Computed values

Calculations on the loss of H⁺ and H2O from [Hg(CH3N5)(OH)(H2O)2]⁺ to give [Hg(CH2N5)(OH)(H2O)] in water (ligand, in any protonation state: 5-aminotetrazolate) with ωB97M-V/SMD//B3LYP-D4 with no outer waters and a literature proton hydration energy (remark: this method missed its lab check; the method's mean absolute error on like measurements is 4.1 log units) yield a pKa at 25 °C of -1.2 and a standard Gibbs energy of reaction at 25 °C of -6.7 kJ/mol.
With PBE0-D3(BJ)/SMD//B3LYP-D4 with no outer waters and a literature proton hydration energy, we obtain for the aqueous equilibrium [Sn(CH3N5)(OH)(H2O)2]⁺ ⇌ [Sn(CH2N5)(OH)(H2O)2] + H⁺ (ligand, in any protonation state: 5-aminotetrazolate) (remark: the same calculation in ωB97M-V/SMD missed its lab check; the method's mean absolute error on like measurements is 4.1 log units) a pKa at 25 °C of 7.2.
Calculations on the aqueous equilibrium [AsO2(C2H3O2)(OH)]⁻ ⇌ [AsO3(C2H3O2)]²⁻ + H⁺ (ligand, in any protonation state: acetate) with ωB97M-V/SMD//B3LYP-D4 with 12 explicit outer waters (remark: this method missed its lab check; the method's mean absolute error on like measurements is 1.6 log units; a species may have a lower form) yield a pKa at 25 °C of 7.8 and a standard Gibbs energy of reaction at 25 °C of 44.4 kJ/mol.
With PBE0-D3(BJ)/SMD//B3LYP-D4 with no outer waters and a literature proton hydration energy, we obtain for the aqueous equilibrium [Sr(C6H4O2)(H2O)6] + H2O ⇌ [Sr(C6H4O2)(OH)(H2O)6]⁻ + H⁺ (ligand, in any protonation state: catecholate) (remark: the same calculation in ωB97M-V/SMD missed its lab check; the method's mean absolute error on like measurements is 4.1 log units) a pKa at 25 °C of 18.3.